We ran r2SCAN on ThCr2Si2-type KNi2Se2 [I4/mmm, #139] and found that its reflectance (λ = 450 nm) is 40 %, its reflectance (λ = 550 nm) is 30 %, its reflectance (λ = 633 nm) is 25 % and its reflectance (λ = 650 nm) is 25 %.

We ran r2SCAN on Y2CrZnC [P4/mmm, #123] and found that its reflectance (λ = 450 nm) is 48 %, its reflectance (λ = 550 nm) is 47 %, its reflectance (λ = 633 nm) is 45 % and its reflectance (λ = 650 nm) is 45 %.

When MgIr4Zn2Sn [P4/mmm, #123] is calculated with r2SCAN, the reflectance (λ = 450 nm) is 47 %, the reflectance (λ = 550 nm) is 49 %, the reflectance (λ = 633 nm) is 48 % and the reflectance (λ = 650 nm) is 48 %.

We ran r²SCAN+rVV10 on Na3BaYb2BiSb2 [Amm2, #38] and found that its reflectance (λ = 450 nm) is 45 %, its reflectance (λ = 550 nm) is 39 %, its reflectance (λ = 633 nm) is 36 % and its reflectance (λ = 650 nm) is 35 %.

When LaHfPt [P4/nmm, #129] is calculated with r2SCAN, the reflectance (λ = 450 nm) is 47 %, the reflectance (λ = 550 nm) is 50 %, the reflectance (λ = 633 nm) is 52 % and the reflectance (λ = 650 nm) is 52 %.

When Pd8Pt2Al [C2/m, #12] is calculated with r2SCAN, the reflectance (λ = 450 nm) is 64 %, the reflectance (λ = 550 nm) is 69 %, the reflectance (λ = 633 nm) is 72 % and the reflectance (λ = 650 nm) is 73 %.

When La7Pt5 [C2/m, #12] is calculated with r2SCAN, the reflectance (λ = 450 nm) is 29 %, the reflectance (λ = 550 nm) is 55 %, the reflectance (λ = 633 nm) is 59 % and the reflectance (λ = 650 nm) is 60 %.

When VRh2 [Pnma, #62] is calculated with r2SCAN, the reflectance (λ = 450 nm) is 66 %, the reflectance (λ = 550 nm) is 64 %, the reflectance (λ = 633 nm) is 64 % and the reflectance (λ = 650 nm) is 64 %.

When Nb6W2Mo [C2/m, #12] is calculated with r2SCAN, the reflectance (λ = 450 nm) is 59 %, the reflectance (λ = 550 nm) is 58 %, the reflectance (λ = 633 nm) is 60 % and the reflectance (λ = 650 nm) is 60 %.

When ScHfIrZn [F-43m] is calculated with r2SCAN, the reflectance (λ = 450 nm) is 36 %, the reflectance (λ = 550 nm) is 35 %, the reflectance (λ = 633 nm) is 46 % and the reflectance (λ = 650 nm) is 47 %.

We ran r2SCAN on Sc2RuGa3 [R-3m, #166] and found that its reflectance (λ = 450 nm) is 45 %, its reflectance (λ = 550 nm) is 47 %, its reflectance (λ = 633 nm) is 50 % and its reflectance (λ = 650 nm) is 51 %.

When SrZn2Ge2 [I4/mmm, #139] is calculated with r2SCAN, the reflectance (λ = 450 nm) is 46 %, the reflectance (λ = 550 nm) is 57 %, the reflectance (λ = 633 nm) is 66 % and the reflectance (λ = 650 nm) is 66 %.

We ran r2SCAN on Sr2Rh2Si [C2/c, #15] and found that its reflectance (λ = 450 nm) is 45 %, its reflectance (λ = 550 nm) is 51 %, its reflectance (λ = 633 nm) is 52 % and its reflectance (λ = 650 nm) is 53 %.

When Hf2ZnAl2 [C2/m, #12] is calculated with r2SCAN, the reflectance (λ = 450 nm) is 44 %, the reflectance (λ = 550 nm) is 50 %, the reflectance (λ = 633 nm) is 51 % and the reflectance (λ = 650 nm) is 52 %.

We ran r2SCAN on Pa2NiC2 [I4/mmm] and found that its reflectance (λ = 450 nm) is 49 %, its reflectance (λ = 550 nm) is 49 %, its reflectance (λ = 633 nm) is 46 % and its reflectance (λ = 650 nm) is 45 %.

When TiPd8In2 [C2/m, #12] is calculated with r2SCAN, the reflectance (λ = 450 nm) is 61 %, the reflectance (λ = 550 nm) is 67 %, the reflectance (λ = 633 nm) is 68 % and the reflectance (λ = 650 nm) is 68 %.

We ran r2SCAN on Fe2Zn3 [I4/mmm, #139] and found that its reflectance (λ = 450 nm) is 50 %, its reflectance (λ = 550 nm) is 53 %, its reflectance (λ = 633 nm) is 60 % and its reflectance (λ = 650 nm) is 60 %.

When TiNiGe2 [P4/nmm] is calculated with r2SCAN, the reflectance (λ = 450 nm) is 53 %, the reflectance (λ = 550 nm) is 57 %, the reflectance (λ = 633 nm) is 53 % and the reflectance (λ = 650 nm) is 53 %.

When Mg6NiIn2 [P-62m] is calculated with r2SCAN, the reflectance (λ = 450 nm) is 78 %, the reflectance (λ = 550 nm) is 75 %, the reflectance (λ = 633 nm) is 74 % and the reflectance (λ = 650 nm) is 74 %.

When ZrIr6Al5 [Cmmm] is calculated with r2SCAN, the reflectance (λ = 450 nm) is 43 %, the reflectance (λ = 550 nm) is 45 %, the reflectance (λ = 633 nm) is 51 % and the reflectance (λ = 650 nm) is 51 %.

We ran r2SCAN on RhGaSn [F-43m] and found that its reflectance (λ = 450 nm) is 46 %, its reflectance (λ = 550 nm) is 41 %, its reflectance (λ = 633 nm) is 46 % and its reflectance (λ = 650 nm) is 52 %.

We ran r2SCAN on YZr2Cu4Ge4 [Immm, #71] and found that its reflectance (λ = 450 nm) is 50 %, its reflectance (λ = 550 nm) is 50 %, its reflectance (λ = 633 nm) is 51 % and its reflectance (λ = 650 nm) is 51 %.

When MnIrBr6 [P-31m, #162] is calculated with r²SCAN+U+rVV10, the reflectance (λ = 450 nm) is 19 %, the reflectance (λ = 550 nm) is 16 %, the reflectance (λ = 633 nm) is 12 % and the reflectance (λ = 650 nm) is 12 %.

When CaHfPt [P4/nmm, #129] is calculated with r2SCAN, the reflectance (λ = 450 nm) is 34 %, the reflectance (λ = 550 nm) is 50 %, the reflectance (λ = 633 nm) is 51 % and the reflectance (λ = 650 nm) is 49 %.